DFT results

compound; space group; functional; calculated Kane energy of the transition across the least direct gap [eV]
Ba8Ti3SiS16; Pm; r²SCAN; 0.04